Computed values

Within DFT (r2SCAN), the Rh_Cu-O_i pair in cubic Cu (Fm-3m) (supercell of 108 sites, pair distance 4.06 Å, 1 shared host neighbour, O with 6 neighbouring Cu) (remark: not checked against measurements) is found to have a binding energy Eb (positive values indicate an attractive interaction) of -0.004 eV.